Computed values

## reaction BiCl2(g) → BiCl(g) + Cl(g)
PBE0-D3(BJ)//ωB97X-D3(BJ) results
remark: not checked against measurements
bond dissociation energy at 0 K: 2.78 eV

## reaction WHCl3(g) → WHCl2(g) + Cl(g)
CCSD(T)//ωB97X-D3(BJ) results
remark: not checked against measurements
bond dissociation energy at 0 K: 4.23 eV

## gas-phase dissociation MoCpF → MoF + Cp
B2GP-PLYP-D3(BJ)//ωB97X-D3(BJ) results
remark: not checked against measurements
bond dissociation energy at 0 K: 4.28 eV

## the gas-phase dissociation SnMeEt → SnMe + C2H5
B2GP-PLYP-D3(BJ)//ωB97X-D3(BJ) results
remark: not checked against measurements
bond dissociation energy at 0 K: 2.15 eV

## reaction SiH3(OH)(g) → SiH3(g) + OH(g)
CCSD(T)//ωB97X-D3(BJ) results
remark: not checked against measurements
bond dissociation energy at 0 K: 5.24 eV

## gas-phase dissociation SiCl3(OiPr) → SiCl2(OiPr) + Cl
ωB97M-V//ωB97X-D3(BJ) results
remark: not checked against measurements
bond dissociation energy at 0 K: 4.90 eV

## gas-phase dissociation Ru(Me-amd)2 → Ru(Me-amd) + Me-amd, Me-amd: N,N'-dimethylacetamidinato
B2GP-PLYP-D3(BJ)//ωB97X-D3(BJ) results
remark: not checked against measurements; a ground state's spin is unsure
bond dissociation energy at 0 K: 4.71 eV

## gas-phase dissociation PH2(NMe2) → PH2 + NMe2
B2GP-PLYP-D3(BJ)//ωB97X-D3(BJ) results
remark: not checked against measurements
bond dissociation energy at 0 K: 2.76 eV

## the gas-phase dissociation Mo(C6H6)(CO)2 → Mo(C6H6)(CO) + CO
r2SCAN-D4//ωB97X-D3(BJ) results
remark: not checked against measurements
bond dissociation energy at 0 K: 2.37 eV

## reaction SnCl3(OH)(g) → SnCl2(OH)(g) + Cl(g)
r2SCAN-D4//ωB97X-D3(BJ) results
remark: not checked against measurements
bond dissociation energy at 0 K: 3.50 eV

## gas-phase dissociation SiMe2(OSiMe3) → SiMe2 + OSiMe3
ωB97M-V//ωB97X-D3(BJ) results
remark: not checked against measurements
bond dissociation energy at 0 K: 4.41 eV

## gas-phase dissociation CHF=CH → CHF + CH, parent molecule: 2-fluorovinyl radical
CCSD(T)//ωB97X-D3(BJ) results
remark: not checked against measurements
bond dissociation energy at 0 K: 6.27 eV